DFT results

[GGA-PBEsol] beta-NaS, biaxial ε∥ = +3%, (0001) plane: energy relative to the unstrained cell = 7.397 meV/atom, mean in-plane stress, positive in tension = 2.013 GPa
[GGA-PBEsol] NbAsS (Immm), +3% uniaxial strain along [001] (remark: without LO-TO splitting): highest zone-center phonon frequency = 318 cm-1